Computed values

| Crystal | Symmetry | System | Theory | Remark | Result |
|---|---|---|---|---|---|
| Ag2Cu2Al | I4mm | (001) plane strained biaxially by -2.4%, remaining dimensions unchanged | DFT-PBEsol | - | N(E) within ~0.2 eV of EF 0.254 states/eV per atom; energy relative to the unstrained structure 14.71 meV per atom; average in-plane stress (tensile positive) -7.220 GPa |
| AuGaSe2 | I222 | using the TlGaSe2 cell parameters | DFT (LDA) | doubtful | N(E) within ~0.2 eV of EF 0.298 states/eV per atom |
| AuCuSn2 | Pmma | +4.5% shear strain between [100] and [001] | DFT (LDA) | - | N(E) within ~0.2 eV of EF 0.345 states/eV per atom; energy relative to the unstrained structure 5.401 meV per atom; shear stress 1.888 GPa |
| Ni3Ag3Sn2 | Pmm2 | (010) in-plane biaxial strain of +0.5% | DFT-PBE | - | N(E) within ~0.2 eV of EF 0.624 states/eV per atom |
| Ta2NbN3 | P-62m | sheared by +1.5% between the [1-100] and [11-20] axes | PW91 | - | N(E) within ~0.2 eV of EF 0.125 states/eV per atom |
| ordered HgSe0.5Te0.5 | R-3m | - | DFT-PBE | - | N(E) within ~0.2 eV of EF 0.602 states/eV per atom; ⟨vF⟩ 6.053 10⁵ m/s |
| Ta3Nb3CN2 | P3m1 | -0.75% biaxial strain in the (0001) plane | DFT-PBEsol | - | N(E) within ~0.2 eV of EF 0.376 states/eV per atom; energy relative to the unstrained structure 2.377 meV per atom; average in-plane stress (tensile positive) -3.513 GPa |
| TiIr2PtSi4 | Pm | - | DFT-PBEsol | - | N(E) within ~0.2 eV of EF 0.470 states/eV per atom |
| LaNiO3 | R-3c | - | DFT-PBE | - | N(E) within ~0.2 eV of EF 0.332 states/eV per atom; spin polarization near the Fermi level -28.67 %; maximum site-projected spin moment 0.466 μ_B |
| SrCaNb2O6 | P4/mmm | - | DFT-PBEsol | doubtful | N(E) within ~0.2 eV of EF 0.242 states/eV per atom |
| GaScNAs | P3m1 | on the lattice of GaAlNAs | DFT-r2SCAN | - | N(E) within ~0.2 eV of EF 0.075 states/eV per atom |
| TaMoC2 | P4/mmm | uniaxially strained by -2% along [110] | AM05 | - | N(E) within ~0.2 eV of EF 0.445 states/eV per atom; energy relative to the unstrained structure 10.09 meV per atom; applied uniaxial stress (σ > 0 for tension) -15.94 GPa |